DFT results

gallium arsenide, Sn-for-Ga substitution adjacent to a B-for-Ga substitution, charge +1, Cs symmetry by HSE06 at r2SCAN's lattice => mean bond length d_B–As from the defect B to its 4 nearest As atoms (64-atom host supercell, 1×1×1 k-mesh) 2.163 Å